formula	symmetry	case	method	remark	Voronoi spin population of the atom [electrons]
4H-SiC	P6₃mc, no. 186	pair made of Cl substituting for C and a Si-site vacancy (Cl_C–V_Si), 4H polytype, charge 0, spin 1/2, on the hexagonal site of C and the quasi-cubic site of Si, about C1 symmetry, nucleus: Si with 4 C at 1.84 to 1.90 Å, 1.84 Å from the atom with the most spin, the lower in isotropic coupling's size of 2 such	r²SCAN on HSE06 geometries	-	0.010
monoclinic HfO₂	-	pair made of F substituting for O and F in an interstitial position (F_O–Fᵢ), charge -1, spin 1/2, on the O site with 3 Hf at a mean 2.08 Å, about C1 symmetry, nucleus: Hf with 7 O at 2.07 to 2.30 Å, 3.27 Å from the atom with the most spin	PBEsol on HSE06 geometries	-	0.161
c-Si	-	Tc in an interstitial position (Tcᵢ), charge -1, spin 1, about Td symmetry, nucleus: Si with 4 Si at 2.31 to 2.36 Å, 4.77 Å from the atom with the most spin, mean of 4 alike	r²SCAN on HSE06 geometries	sensitive to the k-mesh	0.008